* Si-I, platinum substitutional, net magnetization 1 μB (q = +1), 0 μB (q = 0): DD-r²SCAN (remark: the spin is unsure; other motions may carry the capture; the carrier changes its orbital on the way; such barriers missed their lab check, and real ones can be far lower) nonradiative electron capture barrier in the Marcus approximation, charge state +1 before capture 0.65 eV
* β-Si3N4, carbon interstitial, total spin moment of 1 μB in the +1 charge state and 2 μB in the 0 charge state, with a metastable structure in the +1 charge state: DFT (r2SCAN) (remark: a lower electronic state was found; the carrier changes its orbital on the way; one vibration describes it poorly; from an extrapolated curve; such barriers missed their lab check, and real ones can be far lower) nonradiative electron capture barrier in the Marcus approximation, charge state +1 before capture 0.70 eV, classical barrier for hole capture at charge state 0 (configuration-coordinate diagram) 0.55 eV, activation barrier for capture of a hole at charge 0, Marcus model 0.36 eV
* baddeleyite-type HfO2, silver-on-hafnium substitution, net magnetization 1 μB (q = 0), 0 μB (q = -1): HISS (remark: one charge is never the lowest (negative U); such barriers missed their lab check, and real ones can be far lower) nonradiative electron capture barrier in the Marcus approximation, charge state 0 before capture 1.96 eV
* 4H-SiC (space group P63mc), interstitial Ir, net spin 0 μB at charge +3 and 1 μB at charge +2: HISS (remark: one charge is never the lowest (negative U); such barriers missed their lab check, and real ones can be far lower) nonradiative electron capture barrier in the Marcus approximation, charge state +3 before capture 1.22 eV, classical barrier for hole capture at charge state +2 (configuration-coordinate diagram) 0.32 eV, activation barrier for capture of a hole at charge +2, Marcus model 0.52 eV